[rev-vdW-DF2] the reaction Al(CH3)2Cl* → Al(CH3)Cl* + CH3* on Al-terminated RuAl(100) precovered with 2.5 acac per nm², 1.61 nm² cell, acac: acetylacetonate (remark: this method missed its lab check on clean surfaces' barriers; the saddle has no imaginary mode on a rigid slab): activation energy from the adsorbed reactant = 1.04 eV
[r2SCAN] BaF2 in Fm-3m, cubic fluorite, shear plane (001), shear direction [100], all other σij = 0: length of the most stretched F–F bond at 0% shear strain = 3.097 angstrom, length of the most stretched F–F bond at 1.4% shear strain = 3.116 angstrom, length of the most stretched F–F bond at 3.5% shear strain = 3.145 angstrom, length of the most stretched F–F bond at 7% shear strain = 3.195 angstrom, length of the most stretched F–F bond at 10.5% shear strain = 3.246 angstrom, length of the most stretched F–F bond at 14% shear strain = 3.297 angstrom
[HSE06] monoclinic HfO2 in P21/c, C on O's site next to La on Hf's site, charge -2, spin 1/2, on the O site with 4 Hf at a mean 2.20 Å, about C1 symmetry, nucleus: O with 3 Hf at 2.03 to 2.10 Å, 2.84 Å from the atom with the most spin: smallest-magnitude principal value of the ¹⁷O hyperfine tensor = -3.87 MHz, intermediate-magnitude principal value of the ¹⁷O hyperfine tensor = -4.08 MHz, oxygen-17 hyperfine interaction tensor eigenvalue farthest from zero = -10.2 MHz, core contribution to the ¹⁷O Fermi contact term = 1.35 MHz
[r2SCAN+rVV10] perovskite SrTiO3 with 1 Ba for Sr and 1 Zr for Ti in 8 formula units, one quasi-random cell, stress-free, space group R3 (remark: not checked against measurements): average Sr bond length = 2.738 angstrom, shortest Sr bond length = 2.586 angstrom, effective CN of Sr atoms = 11.0, maximum atomic displacement of Sr relative to its ideal position = 0.13 angstrom, average Ba bond length = 2.811 angstrom, shortest Ba bond length = 2.712 angstrom
[r2SCAN on r2SCAN+rVV10 geometries] TiSi2O6 (amorphous), one NH3 molecule, at one cell's bottleneck, in a ring of 3 Ti, 6 Si and 9 O atoms, centred 2.25 Å from the nearest atom of the undisturbed glass, closest contact H to O 1.79 Å (remark: not checked against measurements; a learned potential made the glass; bonds of the glass change; counted from a lower form of the glass; a lower path may be missing): activation energy for permeation, from the gas phase to the top of the easiest path through the glass = 0.60 eV, diffusion activation energy ED (maximum along the most favourable pathway through the glass, measured from the most stable site) = 1.72 eV
[LAK on r2SCAN geometries] non-crystalline In-Zn oxide of metal composition In:Zn = 1:2, O atom (bonded to 4 Zn; 3.12 Å from the defect) at an O vacancy holding one H (charge -1; as H on metal; the missing O was bonded to 4 Zn; nearest metals Zn at 1.7 Å, Zn at 1.8 Å, Zn at 2.3 Å, Zn at 3.2 Å and Zn at 3.4 Å) (remark: such values missed their lab check; a learned potential made the glass; it may ionize in a larger cell; metals trap two of the electrons, and in HSE06 such forms are almost never as stable as charge +1; includes a lasting rearrangement of the glass): C_Q(¹⁷O) = -2.03 MHz
[r2SCAN with semicore states] amorphous phase of In-Ga-Zn-O with 1:4:1 cation stoichiometry, O atom (bonded to 2 In and 1 Ga at 1.86 to 2.16 Å), non-defective cell, melt-quench realization 7 (remark: such values missed their lab check; a learned potential made the glass): C_Q(¹⁷O) = 5.54 MHz
[TASK on r2SCAN geometries] Te-site-doped CdTe (F-43m) with 9.0×10²⁰ Cl atoms per cm³ (6.25% of that sublattice), periodically repeated neutral impurity, at the pure host's r2SCAN+rVV10 lattice constants, SOC not included (remark: the same calculation in HSE06 missed its lab check; the Fermi level is uncertain; the sampled k-points may miss some valleys): Fermi energy referenced to the VBM = 2.837 eV, absorption-edge blueshift = 0.977 eV
[PBEsol] Σ3 (111)[1-10] symmetric tilt grain boundary in L12 Al3Sc, loaded normal to the GB at 0 K, lateral dimensions fixed, 40-site bicrystal, minimum width 5.8 Å, GB spacing 12 Å, 450 eV cutoff, strain relative to the clean bicrystal length, tension positive: normal stress σ at a strain of 18% = 14.7 GPa, normal stress σ at a strain of 19.5% = 14.9 GPa, normal stress σ at a strain of 20.25% = 12.9 GPa
[r2SCAN-D4//ωB97X-D3(BJ)] dissociative electron attachment to SiCl3N(SiMe3)2 in the gas phase yielding neutral SiCl3 and the N(SiMe3)2⁻ anion, hmds: bis(trimethylsilyl)amido (remark: not checked against measurements): 0 K thermochemical limit for the reaction = 1.97 eV
[PBEsol ΔSCF on r2SCAN+rVV10 geometries] α-Al2O3 (0001) (hydroxylated, bridging OH: 15.3 nm⁻²), C atom (bonded to 2 H and 2 C; one of 2 alike) of intact adsorbed Mg(EtCp)2, surface concentration Γ = 0.73 nm⁻² (remark: its lab check passed, but had no case like this; partly dissociated, with a bond stretched by over 18%): C 1s BE (vs. E_vac of the adsorbate-free surface, one-point calibration to experiment) = 288.22 eV
[r2SCAN] amorphous Ga-Zn oxide (Ga:Zn = 1:1), O atom (bonded to 1 Ga and 2 Zn; 2.83 Å from the defect) at an O vacancy (charge 0; the missing O was bonded to 1 Ga and 3 Zn; nearest metals Zn at 1.6 Å, Zn at 1.6 Å, Zn at 1.9 Å, Ga at 2.2 Å and Ga at 3.2 Å) (remark: such values missed their lab check; a learned potential made the glass): C_Q(¹⁷O) = 3.84 MHz, asymmetry parameter η of the electric field gradient tensor = 0.40
[B3LYP-D4/C-PCM with no outer waters] [La(SO4)(H2O)8]+ (solvent: water), capped square antiprismatic, singlet, ligand bound by 1 sulfuryl O; ligand, in any protonation state: sulfate: La–O(sulfuryl) bond length = 2.635 angstrom, shortest lanthanum–water bond length = 2.623 angstrom, greatest lanthanum–oxygen bond length to an aqua ligand = 2.676 angstrom
[LDA on r2SCAN+rVV10 geometries] M-phase (P21/c) HfO2 (-111) film with 6 layers of metal ions and vacuum on both sides, p(2×1), clean surfaces, 2 La on Hf sites plus 1 O vacancy per 87 Å², dopants one cation layer below the surface (remark: not checked against measurements): dopant solution energy (source: hexagonal La2O3, sink: monoclinic HfO2) = 0.804 eV per La, change in E_vac(dopant side) − E_vac(far side) due to doping = -0.16 eV
[HSE06 (partly with r2SCAN force constants) + T-matrix and Boltzmann transport] β-Si3N4, substitutional As on the N site (AsN), defect in charge state -2 on the 6h N site, As in off-site relaxation, free carriers not counted as phonon scatterers, directional average (remark: the same calculation in r2SCAN missed its lab check on dopants that give free carriers; the defect's scattering is probably a little low; may not be converged in the phonon mesh; this method makes the pure crystal's conductivity far too high; a defect's relative effect may be much too large): defect density threshold for 10% suppression of κph at T = 300 K = 2.3e+18 cm⁻³, defect density threshold for 50% suppression of κph at T = 300 K = 3e+19 cm⁻³
[r2SCAN on r2SCAN+rVV10 geometries] bare TiN (100) substrate, surface N atom (bonded to 5 Ti, and to Si of the adsorbate; 0.2 Å above the adsorbate-free surface's top heavy atom) beside reacted SiH3Cl (split into SiH3 (on N and Ti) and Cl (on Ti)), surface concentration Γ = 0.86 nm⁻² (remark: other products may be lower): Q_Bader of N (ground state) = -2.07 e, Bader charge of N with the core hole (hole charge included) = -1.66 e
[TASK on r2SCAN geometries] germanium-doped InAlP2 (P-4m2) containing 3.4×10²⁰ cm⁻³ of substitutional Ge_In (3.12% of that sublattice), ordered alloy, periodically repeated neutral dopants, lattice constants fixed at the undoped r2SCAN values, no SOC (remark: not checked against measurements): VBM energy of the doped crystal relative to the pristine VBM, after alignment at the host cores = -0.012 eV, remaining spectral weight at the top of the valence band = 99 %, projection of the VBM state onto Ge = 0.1 %, VBM spin splitting (minority − majority) = 0.007 eV, ΔE_CBM (doped minus undoped, host cores aligned) = -0.040 eV, Bloch character retained by the conduction band edge = 95 %
[r2SCAN+rVV10] InGaZnO4 (amorphous), reaction In-O + H2 → In-H + H-O of one molecule with one In-O bond, one representative scissile bond (2.19 Å), attacked In centre bound to 6 O, leaving-group O bound to 4 In at 108°, 112° and 139° to the scissile bond (remark: not checked against measurements; a learned potential made the glass; the search is unsure in glasses with a metal): energy of the unreacted molecule adjacent to the bond vs. the isolated molecule and guest-free glass = 0.66 eV
[B3LYP-D4/C-PCM] third transition state in the aqueous cleavage of the Si-O bond of Si(OH)3-OAs(OH)2 (a cluster model of arsenic-doped oxide) by HF with H3PO4, 3 further explicit waters, etchant at 1 mol/L, its parts already together, associative path; at this point: Si-O breaks: silicon–oxygen separation along the bond to the leaving group = 2.125 angstrom, magnitude of the imaginary frequency ν‡ = 97 cm⁻¹
[harmonic transition-state theory on r2SCAN+rVV10//rev-vdW-DF2] reaction Ru(hfac)2(CO)2* → Ru(CF3C(O)CC(CF3)O)(hfac)(CO)2* + H* on Ru(0001) precovered with 3.8 CO per nm², 1.59 nm² cell, hfac: hexafluoroacetylacetonate (remark: the same calculation in rev-vdW-DF2 missed its lab check on clean surfaces' barriers; the barrier may be too high, as the path starts above the reactants' lowest state; may be too fast, as any rise to the separated fragments isn't counted): log10(k1/s⁻¹), forward step, T = 200 °C = 4.3, log10(k1/s⁻¹), forward step, T = 300 °C = 5.7, log10(k1/s⁻¹), forward step, T = 400 °C = 6.7
[rev-vdW-DF2] otherwise H-covered Si(110), band of the umbrella of SiH3 bonded to Si (one mode per cell) at the reacting site after the step SiH3CH3(g) → SiH3* + CH3* (at two bonded surface atoms (bare Si and bare Si)), 1.3 nm² cell (remark: not checked against measurements; the product may have lower forms): absolute IR intensity A per cell (E-field perpendicular to the surface) = 90 km/mol
[r2SCAN+rVV10] Y-doped polar orthorhombic Hf0.25Zr0.75O2 (Pca2₁) with Y on 6.25% of cation sites and charge-compensating vacancies on 1.56% of O sites, zero stress, one Zr23Hf7Y2O63 SQS supercell, coherent switching, oxygen moving across the cation planes, Pbcm pathway: transition-state volume per cation = 33.31 Å³, computed bandgap energy (at the transition state) = 3.8 eV
[HSE06 on r2SCAN geometries] non-crystalline Ga-Zn oxide of metal composition Ga:Zn = 1:5, O atom (neighbours Zn at 1.78 Å (which has 3 O), Zn at 1.91 Å (4 O), Zn at 1.91 Å (4 O); 3.05 Å from the defect) at an O vacancy holding one H (charge +1; as H on metal; the missing O was bonded to 1 Ga and 2 Zn; nearest metals Ga at 1.8 Å, Zn at 1.9 Å, Zn at 2.4 Å, Zn at 3.3 Å and Zn at 3.6 Å) (remark: such values missed their lab check; a learned potential made the glass): C_Q(¹⁷O) = 4.02 MHz, asymmetry parameter η of the electric field gradient tensor = 0.80
[PBEsol] a-SiO2 surface at a coverage of 4.1 OH/nm², band of the Si-O stretch of O bonded to Hf and Si (mixed with the symmetric Hf-O stretch of O bonded to Hf and Si; the highest in wavenumber of 3 such; one mode per cell) at the reacting site after the step O-H* + (O)2HfCl2* → (O)3HfCl* + HCl (earlier: HfCl4 binds at O-H and loses Cl as HCl, then the grafted group loses Cl as HCl to another O-H), computational cell 1.5 nm² in area (remark: one small patch, and a learned potential made the glass; the product may have lower forms): mean length of the bonds involved in the stretch = 1.621 angstrom